First-principles data

AlGaF6 [R-3] by r2SCAN → volume 11.1 Å3/atom